crystal; symmetry; theory; bulk modulus [GPa]
C15 CaPt2; Fd-3m; PET-OMat-S (machine-learned potential); 126